Relaxed structures from a DFT study of the recoil ejection of AlBr from the surface of initially bare Al(111), then modified (added Br: 4.8 per nm²)

They can include metastable forms, forms that only their symmetry keeps from distorting, and reference structures, such as a clean host or a free molecule. Many lattices were held, and may come from another functional. Learned potentials proposed many of the starting structures, and made any amorphous part.

A slab (60 Al and 4 Br atoms), relaxed in r2SCAN with the first 24 atoms held:
64
Lattice="9.7696 0 0 -4.8848 8.4608 0 0 0 26.7" pbc="T T F"
Al 3.256 0 2
Al 8.141 0 2
Al 0.814 1.41 2
Al 5.699 1.41 2
Al -1.628 2.82 2
Al 3.256 2.82 2
Al 0.814 4.23 2
Al 5.699 4.23 2
Al -1.628 5.641 2
Al 3.256 5.641 2
Al -4.071 7.051 2
Al 0.814 7.051 2
Al 1.628 0 4.303
Al 6.513 0 4.303
Al -0.814 1.41 4.303
Al 4.071 1.41 4.303
Al 1.628 2.82 4.303
Al 6.513 2.82 4.303
Al -0.814 4.23 4.303
Al 4.071 4.23 4.303
Al -3.256 5.641 4.303
Al 1.628 5.641 4.303
Al -0.814 7.051 4.303
Al 4.071 7.051 4.303
Al 4.869 5.614 6.645
Al 2.438 1.369 6.661
Al 7.321 1.383 6.655
Al -0.014 2.808 6.657
Al 4.887 2.785 6.678
Al 2.418 4.213 6.659
Al 7.333 4.213 6.678
Al 0 5.636 6.702
Al -2.434 7.03 6.662
Al 2.431 7.045 6.68
Al -0.009 8.444 6.694
Al 4.854 8.434 6.665
Al 0.792 1.399 9.017
Al 3.25 2.816 9.005
Al 8.142 2.777 9.02
Al 0.808 4.213 9.035
Al 5.688 4.214 8.999
Al -1.636 5.627 9.027
Al 3.238 5.637 9.013
Al 5.697 7.034 9.017
Al 8.11 0.018 9.114
Al 5.694 1.376 9.1
Al 0.824 7.057 9.125
Al -1.586 8.445 9.109
Al 1.639 0.001 11.304
Al 6.506 2.902 11.318
Al 4.071 7.016 11.273
Al 4.077 1.514 11.396
Al 1.629 2.8 11.354
Al -0.813 4.192 11.371
Al 4.064 4.241 11.374
Al 1.615 5.55 11.374
Al -3.252 5.659 11.376
Al -0.821 6.943 11.44
Al -0.794 1.415 11.56
Br 4.763 0.064 13.296
Al 4.056 7.155 13.842
Br 8.596 1.074 14.163
Br 2.328 5.991 14.818
Br -3.677 6.606 14.769
